First-principles data

formula	case	method	remark	CTL (+1/-1) relative to the m-HfO₂ VBM [eV]
interstitial hydrogen close to the interface of m-HfO₂(001) with amorphous SiO₂	on the a-SiO₂ side, 3.2 Å from interface 2, bonds: 1 O at charge +1, 1 Si at charge -1	HISS	one site in one model; its depth differs with its charge; the same calculation in HSE06 missed its lab check	5.39